At the r²SCAN+rVV10 level, (1-ethyl-1,4-cyclohexadiene)(ethylbenzene)ruthenium adsorbed on a full inhibitor layer of acetic acid (bound by AcOH → C2H3O2* + ½ H2; 5.6 per nm²) on bare TiN(100) (1.78 nm² cell) (remark: its electronic state is in doubt) shows a min. d(H···H) between adsorbate and inhibitor of 2.07 angstrom, a height of the precursor Ru atom above the topmost heavy atom of the undisturbed layer of 2.8 angstrom and a Bader net charge of the adsorbate of 0.03 e. According to r²SCAN+rVV10, bis(cyclopentadienyl)ruthenium adsorbed on a full inhibitor layer of ethanol (bound by EtOH → C2H5O* + ½ H2; 5.7 per nm²), less one molecule per cell, on clean Ru(0001) surface (lateral cell area: 1.57 nm²) has a min. d(H···H) between adsorbate and inhibitor of 2.22 angstrom, a height of the precursor Ru atom above the topmost heavy atom of the undisturbed layer of 2.5 angstrom and a Bader net charge of the adsorbate of 0.01 e. According to r²SCAN+rVV10, (cyclopentadienyl)tris(dimethylamido)hafnium adsorbed on a full inhibitor layer of N,N-dimethylaniline (bound by PhNMe2 → C8H10N* + ½ H2; 2.0 per nm²) on bare W(110) (1.48 nm² cell) has a min. d(H···H) between adsorbate and inhibitor of 2.13 angstrom, a height of the precursor Hf atom above the topmost heavy atom of the undisturbed layer of 3.3 angstrom and a Bader net charge of the adsorbate of -0.01 e. According to r²SCAN+rVV10, bis(ethylcyclopentadienyl)ruthenium adsorbed on a full inhibitor layer of (dimethylamino)trimethylsilane (bound by SiMe3(NMe2) → SiC5H14N* + ½ H2; 2.0 per nm²) on bare Co(0001) (1.47 nm² cell) has a min. d(H···H) between adsorbate and inhibitor of 2.22 angstrom, a height of the precursor Ru atom above the topmost heavy atom of the undisturbed layer of 1.0 angstrom and a Bader net charge of the adsorbate of 0.00 e.